First-principles data

* NbS [P-6m2]: LDA average DOS within approximately ±0.2 eV of the Fermi level 0.578 states/eV per atom, average Fermi velocity 5.954 10⁵ m/s
* BeCu2GeSe4 [I-42m]: WC average DOS within approximately ±0.2 eV of the Fermi level 0.090 states/eV per atom
* ordered Cd0.5Zn0.5Ga3 [P4/mmm]: HSE06 average DOS within approximately ±0.2 eV of the Fermi level 0.333 states/eV per atom
* Ir2NiAu2 [R-3m], using the Ir2Cu2Ni cell parameters: r2SCAN average DOS within approximately ±0.2 eV of the Fermi level 0.778 states/eV per atom
* MgZr3N4 [I4/mmm]: r2SCAN average DOS within approximately ±0.2 eV of the Fermi level 0.215 states/eV per atom
* Nb2TiC3 [Immm]: r2SCAN average DOS within approximately ±0.2 eV of the Fermi level 0.314 states/eV per atom, free-carrier plasma energy averaged over all directions 6.234 eV, ρ × λ (directional average) 9.325 10⁻¹⁶ Ω m²
* TiPtNiZn [I-4m2], -1.5% uniaxial strain along [100]: WC (remark: doubtful: the average over energy may be far from the value at the Fermi level itself, and can even change the other way) average DOS within approximately ±0.2 eV of the Fermi level 0.630 states/eV per atom
* Hf2Ga [I4/mcm]: HSE12+SOC average DOS within approximately ±0.2 eV of the Fermi level 0.656 states/eV per atom
* Sc2RuFe [P4/mmm]: WC average DOS within approximately ±0.2 eV of the Fermi level 1.174 states/eV per atom, spin polarization near E_F -52.84 %, largest atomic spin magnetic moment 1.464 μB
* BaMnSi [P4/nmm]: r²SCAN+D3(BJ)+SOC average DOS within approximately ±0.2 eV of the Fermi level 0.710 states/eV per atom, largest atomic spin magnetic moment 3.752 μB, maximum absolute local orbital moment 0.005 μB
* MgNi [P4/mmm]: HSE06 average DOS within approximately ±0.2 eV of the Fermi level 0.294 states/eV per atom, average Fermi velocity 8.048 10⁵ m/s
* PdSn2 [Pnnm]: LDA average DOS within approximately ±0.2 eV of the Fermi level 0.411 states/eV per atom
* CSi7 [Amm2]: MS2 average DOS within approximately ±0.2 eV of the Fermi level 0.043 states/eV per atom
* Mg2GaSn [I4/mmm], using the Mg2AlSn cell parameters: r2SCAN average DOS within approximately ±0.2 eV of the Fermi level 0.371 states/eV per atom, average Fermi velocity 13.38 10⁵ m/s, free-carrier plasma energy averaged over all directions 9.487 eV, intraband plasma frequency ω_p (E ∥ ab) 10.05 eV, ħω_p,c 8.257 eV, ρ × λ (directional average) 7.926 10⁻¹⁶ Ω m²
* SnGe5 [P3m1], under an applied pressure of 1.5 GPa: PBEsol average DOS within approximately ±0.2 eV of the Fermi level 0.051 states/eV per atom
* Ge2Si5C [Pmm2]: SOGGA average DOS within approximately ±0.2 eV of the Fermi level 0.064 states/eV per atom
* BaGeO [R-3m], using the BaGeF cell parameters: PBEsol average DOS within approximately ±0.2 eV of the Fermi level 0.309 states/eV per atom
* Mo4Cu3Pt [Fmm2]: r2SCAN average DOS within approximately ±0.2 eV of the Fermi level 0.642 states/eV per atom
* TaMoAu2 [Cmmm]: r2SCAN average DOS within approximately ±0.2 eV of the Fermi level 0.847 states/eV per atom, average Fermi velocity 4.311 10⁵ m/s
* ZrVAu [P4/nmm], at 2.5 GPa: SG4 average DOS within approximately ±0.2 eV of the Fermi level 1.036 states/eV per atom
* ordered W0.5Mo0.5 [Cmmm]: SCAN+rVV10 average DOS within approximately ±0.2 eV of the Fermi level 0.482 states/eV per atom, average Fermi velocity 8.345 10⁵ m/s
* CaLuSeS [R3m]: TM (remark: doubtful: the cell isn't fully relaxed) average DOS within approximately ±0.2 eV of the Fermi level 0.327 states/eV per atom, average Fermi velocity 6.553 10⁵ m/s
* Sn3Pb3Si2 [P3m1], +1% biaxial strain in (0001), no Poisson relaxation: SCAN average DOS within approximately ±0.2 eV of the Fermi level 0.195 states/eV per atom
* TiNb3C2N2 [I4/mmm]: HSE12s average DOS within approximately ±0.2 eV of the Fermi level 0.335 states/eV per atom
* Fe2CoGe [P4/mmm], +0.5% biaxial strain in the (100) plane: HSE06 average DOS within approximately ±0.2 eV of the Fermi level 0.270 states/eV per atom, spin polarization near E_F -13.21 %, largest atomic spin magnetic moment 3.220 μB, ΔE vs. the undeformed cell 0.309 meV per atom, average in-plane stress (tensile positive) 0.925 GPa
* ZnLaCoAl2 [P4/mmm]: PBEsol+SOC average DOS within approximately ±0.2 eV of the Fermi level 0.334 states/eV per atom
* Si5C [P3m1], using the Ge5C cell parameters: HSE06 average DOS within approximately ±0.2 eV of the Fermi level 0.024 states/eV per atom
* Hf2ZnAl3 [R-3m]: SCAN+rVV10 average DOS within approximately ±0.2 eV of the Fermi level 0.403 states/eV per atom
* Ti3IrGa5 [P-62m]: r2SCAN average DOS within approximately ±0.2 eV of the Fermi level 0.636 states/eV per atom
* CoPt7Ge2 [Cm]: PBEsol (remark: doubtful) average DOS within approximately ±0.2 eV of the Fermi level 0.770 states/eV per atom
* NiLuZn [P-62m]: r2SCAN average DOS within approximately ±0.2 eV of the Fermi level 0.754 states/eV per atom, Hill shear modulus 25.99 GPa, Hill Young's modulus E_H 71.96 GPa, elastic tensor component C11 127.2 GPa, elastic tensor component C12 98.18 GPa, elastic tensor component C13 90.99 GPa
* Ti3LiAl2 [Cmmm]: HSE12s average DOS within approximately ±0.2 eV of the Fermi level 0.671 states/eV per atom